DFT results

Crystal; Symmetry; Case; Theory; out-of-plane strain normal to (0001) [%]
InGaO₃; R3c, no. 161; +1.6% isotropic strain within the (0001) plane; DFT (PBEsol); -1.366
SnSi7C8; R3m; +0.5% biaxial strain in the (0001) plane; DFT (PBE); -0.106
PbZnSiS4; R3m; -0.5% biaxial strain in the (0001) plane; PBE+D3(BJ); 0.205
InGaAlSb₃; P3m1, no. 156; -1.2% isotropic strain within the (0001) plane; DFT (PBEsol); 0.676
C14 ScFe₂; P6₃/mmc, no. 194; -1% isotropic strain within the (0001) plane; DFT (PBEsol); 0.601
SnZrNb₂S₈; P3m1, no. 156; -0.8% isotropic strain within the (0001) plane; PBE+D3(BJ); 0.346
Si₂CGe; R3m, no. 160; +0.8% isotropic strain within the (0001) plane; DFT (PBE); -0.518
Y₂Ni₁₂As₇; P6̄, no. 174; +2% isotropic strain within the (0001) plane; DFT (PBE); -2.093
HgS; P6₃mc, no. 186; +2.25% isotropic strain within the (0001) plane; DFT (PBEsol); -2.020
W₃ReS₄Se₄; P3m1, no. 156; +1% isotropic strain within the (0001) plane; r2SCAN+D3(BJ); -0.586
Cd₂AsBr; P3m1, no. 156; -0.5% isotropic strain within the (0001) plane; DFT (PBEsol); 0.424
Cr₃FeSi₄; R3, no. 146; +1.2% isotropic strain within the (0001) plane; DFT (PBE); -0.795
VNiF; R3m, no. 160; -1.5% isotropic strain within the (0001) plane; DFT (PBE); 0.848
ZrMoN₂; P6̄m2, no. 187; +1% isotropic strain within the (0001) plane; DFT (PBEsol); -0.476
Zn₅SSe₄; R3m, no. 160; +0.5% isotropic strain within the (0001) plane; DFT (PBEsol); -0.325
PbZnNCl; P3m1, no. 156; +1.5% isotropic strain within the (0001) plane; rev-vdW-DF2; -0.656
GeSb₂S₄; R3m, no. 160; -2.4% isotropic strain within the (0001) plane; rev-vdW-DF2; 2.811
In₅AlN₆; R3, no. 146; -3.6% isotropic strain within the (0001) plane; DFT (PBE); 2.457
V₂Sn₃S₈Se₂; P3m1, no. 156; -3% isotropic strain within the (0001) plane; PBE+D3(BJ); 2.644
TiMo₂ReS₈; P3m1, no. 156; +2% isotropic strain within the (0001) plane; PBE+D3(BJ); -0.601
ZrWTi₂C₄; R3̄m, no. 166; -3% isotropic strain within the (0001) plane; DFT (PBEsol); 2.077
Li2NbBiO6; R3; +2.4% biaxial strain in the (0001) plane; DFT (PBE); -0.593
2H-SiC; -; +1% isotropic strain within the (0001) plane; DFT (PBE); -0.180
InTe; P6̄m2, no. 187; -0.75% isotropic strain within the (0001) plane; PBE+D3(BJ); 0.568